{"formula": "Mg2NiSi", "sg": "P63/mmc", "xc": "r²SCAN+rVV10", "remark": "doubtful: it includes the strain energy of another functional's geometry", "formation energy [eV per atom]": -0.3}